| Compound | Space group | Case | Functional | Remark | Result |
|---|---|---|---|---|---|
| TiSi (titanium monosilicide) | Pnma, No. 62 | H interstitial migration | r²SCAN | not checked against measurements | diffusion barrier along [010] without ZPE correction 0.64 eV; E_m along [010] (with ZPE) 0.66 eV |
| RhSi (rhodium silicide) | Pnma, No. 62 | O interstitial migration | RPBE on rescaled r2SCAN geometries | not checked against measurements | diffusion barrier along [010] without ZPE correction 0.12 eV; ZPE-corrected migration barrier in the [010] direction (ZPE from r2SCAN) 0.10 eV |